Calculated properties

We ran DFT (r2SCAN) on Sn2ZnNiLa in P4/nmm, #129 and found that its 11 component of the elastic stiffness tensor in Voigt notation is 137 GPa, its 12 component of the elastic stiffness tensor in Voigt notation is 43.7 GPa, its 13 component of the elastic stiffness tensor in Voigt notation is 67.2 GPa, its 33 component of the elastic stiffness tensor in Voigt notation is 118 GPa and its 66 component of the elastic stiffness tensor in Voigt notation is 40.5 GPa.
When MgLa6Ge2Se14 in P3, #143 is calculated with r2SCAN+rVV10, the formation energy is -1.79 eV/atom.